First-principles data

diffusion of the interstitial O in bulk L12 Al3Sc was studied in PBEsol (remark: not checked against measurements), where its migration barrier equals 0.43 eV.
N migration by the vacancy mechanism in 3C-SiC (F-43m) (path: the lowest for long-range travel, on Si's site, paired with a vacancy of Si, charge -1) was studied in r2SCAN (remark: not checked against measurements), where its migration barrier equals 6.10 eV.
diffusion of the Co vacancy along the coincidence interface of Si-terminated CoSi2(111) with Si-terminated 3C-SiC(111) (near-coincidence 9:13 cell, rotated through 13.9°, SiC layer under 1.5% and 1.5% in-plane strain) was studied in RPBE (remark: the same calculation in r2SCAN missed its lab check; an idealized interface), where its migration barrier (along [-101]) equals 2.13 eV, its migration barrier (along [1-21]) equals 2.13 eV, its migration barrier in the easiest direction minus the bulk's equals -0.18 eV and its migration barrier in the easiest direction minus the bulk's, plus the segregation energy equals -0.96 eV.
Within PBEsol on r²SCAN geometries, Li diffusing by the vacancy mechanism in cubic hafnium nitride (HfN) (No. 225) (occupying the Hf lattice site, associated with a missing Hf atom) (remark: not checked against measurements; activation energies built on it missed their lab check) is found to have a migration barrier (in all three dimensions) of 3.75 eV and a top of the highest hop in which the guest moves (above the lowest guest-vacancy pair) of 1.46 eV.
F migration by the vacancy mechanism in monoclinic HfO2 (P21/c) (path: the lowest for long-range travel within one plane, on O's site, paired with a vacancy of O, charge +3) was studied in r2SCAN (remark: the pair may not be bound; not checked against measurements), where its migration barrier equals 1.43 eV.
Within r2SCAN, Mo migration by the vacancy mechanism in fluorite-type CoSi2 (Fm-3m) (path: the lowest for long-range travel, on Co's site, paired with a vacancy of Co) (remark: not checked against measurements) is found to have a migration barrier of 2.60 eV, a migration volume (positive if pressure raises the barrier) of 6.0 Å³, a slope of the migration barrier with tensile biaxial strain in the (001) plane (minimum over orientations) of -177 meV/%, a slope of the migration barrier with tensile biaxial strain in the (001) plane (maximum over orientations) of 105 meV/%, a slope of the migration barrier with tensile strain under uniaxial stress along [100] (minimum over orientations) of -120 meV/% and a slope of the migration barrier with tensile strain under uniaxial stress along [100] (maximum over orientations) of 55 meV/%.
Within optB86b-vdW on r²SCAN geometries, Ni diffusing by the vacancy mechanism in hexagonal tungsten carbide (WC) (No. 187) (occupying the C lattice site, associated with a missing C atom) (remark: not checked against measurements; activation energies built on it missed their lab check) is found to have a migration barrier (within the (001) plane) of 2.32 eV, a upper bound on the migration barrier (in all three dimensions) of 4.62 eV and a top of the highest hop in which the guest moves (above the lowest guest-vacancy pair) of 0.08 eV.
H interstitial migration in sinoite (disilicon dinitride oxide) (path: the lowest for long-range travel along one line, charge -1) was studied in HSE06 (remark: not checked against measurements), where its migration barrier equals 0.94 eV.
Within r2SCAN, the V_Rh defect in orthorhombic rhodium silicide (RhSi) (No. 62) (remark: this method missed its lab check on diffusion in compounds; a lower path may exist) is found to have a migration barrier (along a) of 2.66 eV, an activation energy of diffusion, formation plus migration (along a, stoichiometric crystal at 300 °C) of 4.82 eV, a migration barrier (along b) of 2.82 eV, an activation energy of diffusion, formation plus migration (along b, stoichiometric crystal at 300 °C) of 4.98 eV, a migration barrier (along c) of 3.38 eV and an activation energy of diffusion, formation plus migration (along c, stoichiometric crystal at 300 °C) of 5.54 eV.
Within PBEsol, a lone aluminum atom adsorbed on the (331) plane of its own fcc crystal (Al) (bigger slab supercell, 135 atomic sites, without reconstruction) (remark: the same calculation in r2SCAN missed its lab check; a lower path may exist) is found to have a migration barrier (across [-110]) of 0.81 eV.
Within RPBE, diffusion of the interstitial H along the Σ3 (111)[1-10] symmetric tilt grain boundary in CsCl-type IrAl (remark: not checked against measurements) is found to have a migration barrier (along [1-10]) of 0.77 eV, a migration barrier (along [11-2]) of 0.77 eV, a migration barrier in the easiest direction minus the bulk's of 0.21 eV and a migration barrier in the easiest direction minus the bulk's, plus the segregation energy of -1.20 eV.
Within r2SCAN, Cu adatom on CuAl(20-1) (C2/m, Al/Cu-terminated) (surface atoms displaced to the most stable 1×1 structure found, β = 125° setting) (remark: this method missed its lab check on pure metals' adatoms; this form of the face wouldn't be stable in equilibrium) is found to have a migration barrier (along [0-10]) of 0.55 eV, an activation energy of diffusion, formation plus migration (along [0-10], stoichiometric crystal at 300 °C) of 1.31 eV, a migration barrier (across [0-10]) of 1.30 eV and an activation energy of diffusion, formation plus migration (across [0-10], stoichiometric crystal at 300 °C) of 2.06 eV.
a single Al adatom on the Al-terminated (112) surface of D0_22-Al3Hf (surface atoms repositioned to the most stable arrangement identified in the cell of the ideal termination) was studied in RPBE (remark: the same calculation in r2SCAN missed its lab check on pure metals' adatoms; uses lower magnetic states in which it wasn't relaxed), where its migration barrier (along [11-1]) equals 0.84 eV, its activation energy of diffusion, formation plus migration (along [11-1], stoichiometric crystal at 300 °C) equals 1.29 eV, its migration barrier (across [11-1]) equals 0.74 eV and its activation energy of diffusion, formation plus migration (across [11-1], stoichiometric crystal at 300 °C) equals 1.18 eV.
diffusion of the Si vacancy along the Σ3 (111)[1-10] symmetric tilt grain boundary in fluorite NiSi2 was studied in PBEsol (remark: not checked against measurements), where its migration barrier (along [1-10]) equals 1.05 eV, its migration barrier (along [11-2]) equals 1.05 eV, its migration barrier in the easiest direction minus the bulk's equals -0.20 eV and its migration barrier in the easiest direction minus the bulk's, plus the segregation energy equals 0.65 eV.
Zr on Si's site paired with one Si vacancy in Zr2Si (I4/mcm) was studied in PBEsol (remark: the same calculation in r2SCAN missed its lab check on diffusion in compounds), where its migration barrier (along c) equals 2.23 eV, its activation energy of diffusion, formation plus migration (along c, stoichiometric crystal at 300 °C) equals 7.14 eV and its migration barrier counted from the lowest metastable state on its path (along c) equals 1.70 eV.
In interstitial migration in orthorhombic titanium disilicide (TiSi2) (No. 70) (axes labelled in order of increasing length, a to c) was studied in RPBE on r²SCAN geometries (remark: not checked against measurements), where its migration barrier (along [10-1]) equals 1.49 eV, its migration barrier (in all three dimensions) equals 1.60 eV and its solution energy at the highest saddle (against bulk In) equals 5.43 eV.
Within HSE06, K interstitial migration in alpha-germanium (path: the lowest for long-range travel, charge +1) is found to have a migration barrier of 1.42 eV.
Within RPBE, the V_Al defect in cubic ruthenium aluminide (RuAl) (No. 221) (remark: the same calculation in r2SCAN missed its lab check on diffusion in compounds; its lowest form is Ru vacancy plus Ru on Al's site; uses lower magnetic states in which it wasn't relaxed) is found to have a migration barrier of 2.54 eV, an activation energy of diffusion, formation plus migration (stoichiometric crystal at 300 °C) of 4.90 eV and a saddle-point energy relative to the unreconstructed defect of 1.80 eV.
Migration of the Nb_Cu–V_Cu pair in cubic copper (Cu) (No. 225) (path: the lowest for long-range travel) was studied in RPBE, where its migration barrier equals 0.57 eV.
Ag migration by the interstitial mechanism in TaC (Fm-3m) was studied in optB86b-vdW on r²SCAN geometries (remark: not checked against measurements), where its migration barrier (in all three dimensions) equals 2.83 eV, its solution energy at the highest saddle (against bulk Ag) equals 13.24 eV, its energy of the true interstitial above the lowest form, where it takes a host atom's site equals 0.99 eV and its migration barrier as a true interstitial, never resting on a host atom's site equals 1.84 eV.
Within RPBE, the Si adatom on Si-terminated CsCl-type OsSi(111) (ideal cut, lowest-energy termination) (remark: the same calculation in r2SCAN missed its lab check on pure metals' adatoms; this ideal face wouldn't be stable in equilibrium) is found to have a migration barrier of 0.59 eV.
Migration of the B_Ga–V_Ga pair in zinc-blende gallium arsenide (path: the lowest for long-range travel, charge -3) was studied in r2SCAN, where its migration barrier equals 2.92 eV.
Within PBEsol on r²SCAN geometries, Al interstitial migration in trigonal tantalum hemicarbide (Ta2C) (No. 164) (remark: not checked against measurements) is found to have a migration barrier (within the (001) plane) of 3.65 eV, a upper bound on the migration barrier (in all three dimensions) of 4.50 eV and a solution energy at the highest saddle (against bulk Al) of 8.77 eV.
Within HSE06, Ge interstitial migration in monoclinic IGZO (InGaZnO4) (No. 10) (with its cations ordered, path: the lowest for long-range travel along one line, charge +2) (remark: not checked against measurements) is found to have a migration barrier of 1.62 eV.
Si–vacancy pair on the Hf sublattice in tetragonal dihafnium silicide (Hf2Si) (No. 140) was studied in r2SCAN (remark: this method missed its lab check on diffusion in compounds), where its migration barrier (along c) equals 1.96 eV, its activation energy of diffusion, formation plus migration (along c, stoichiometric crystal at 300 °C) equals 7.92 eV and its migration barrier counted from the lowest metastable state on its path (along c) equals 1.71 eV.
Within r2SCAN, Zr interstitial migration in anatase titanium dioxide (path: the lowest for long-range travel, charge +4) (remark: not checked against measurements) is found to have a migration barrier of 2.06 eV, a migration volume (positive if pressure raises the barrier) of -2.9 Å³, a slope of the migration barrier with tensile biaxial strain in the (001) plane of 36 meV/%, a slope of the migration barrier with tensile strain under uniaxial stress along [100] (minimum over orientations) of -111 meV/% and a slope of the migration barrier with tensile strain under uniaxial stress along [100] (maximum over orientations) of 140 meV/%.
Within PBEsol, migration of the Ru_Mo–V_Mo pair in cubic molybdenum (Mo) (No. 229) (path: the lowest for long-range travel) is found to have a migration barrier of 1.19 eV.
Within r2SCAN, Mo migration by the interstitial mechanism in TiB2 (P6/mmm) (remark: not checked against measurements) is found to have a migration barrier (within the (001) plane) of 0.92 eV, a migration barrier (in all three dimensions) of 1.91 eV, an energy of the true interstitial above the lowest form, where it takes a host atom's site of 0.15 eV and a migration barrier as a true interstitial, never resting on a host atom's site of 0.76 eV.
Within r2SCAN, Mo vacancy in Al8Mo3 (C2/m) (cell with β = 101°) (remark: this method missed its lab check on diffusion in compounds; a lower path may exist; uses lower magnetic states in which it wasn't relaxed) is found to have a migration barrier (along b) of 3.81 eV, an activation energy of diffusion, formation plus migration (along b, stoichiometric crystal at 300 °C) of 5.68 eV, a migration barrier counted from the lowest metastable state on its path (along b) of 3.46 eV, a migration barrier (along c) of 4.55 eV and an activation energy of diffusion, formation plus migration (along c, stoichiometric crystal at 300 °C) of 6.42 eV.
Migration of the Pd_Rh–V_Rh pair in face-centered cubic rhodium (path: the lowest for long-range travel) was studied in PBEsol, where its migration barrier equals 2.01 eV.
Migration of the Zn_Nb–V_Nb pair in body-centered cubic niobium (path: the lowest for long-range travel) was studied in r2SCAN (remark: an unconfirmed saddle), where its migration barrier equals 0.74 eV.
Within r2SCAN, Au migration by the vacancy mechanism in TiAl3 (I4/mmm) (on Al's site, paired with a vacancy of Al) (remark: not checked against measurements; activation energies built on it missed their lab check) is found to have a migration barrier (within the (001) plane) of 1.46 eV, a upper bound on the migration barrier (in all three dimensions) of 2.08 eV and a top of the highest hop in which the guest moves (above the lowest guest-vacancy pair) of 1.46 eV.